At the HSE06 level, the (001) surface of tetragonal CdZn3Se4 [P-4m2] (terminated by a half-occupied layer of Zn over Se, Zn, Se and Zn, from the bulk band edges) shows a valence band maximum below the vacuum level of 5.98 eV.
According to r2SCAN with HSE06 band edges, N on O's site in Ca2Al2Sn2O9 [Pbcn] (site 4c at 0 0.47 0.25, in the growth that favours it most) has a formation energy at the VBM for charge state +1 of 1.52 eV, a formation energy at the VBM for charge state 0 of 2.81 eV and a formation energy at the VBM for charge state -1 of 5.70 eV.
According to r2SCAN+rVV10 with HSE06 band edges, a H_i center in rhombohedral Sc3In3ZrSe8 [R-3m] has a (-1/0) level relative to the valence band maximum of 0.00 eV and a (-1/0) level's depth below the conduction band minimum of 0.29 eV.
At the HSE06 level, the (001) surface of monoclinic tin(II) phosphate (Sn3(PO4)2) [P21/c] (terminated by Sn over O, from the bulk band edges) shows a valence band maximum below the vacuum level of 6.33 eV.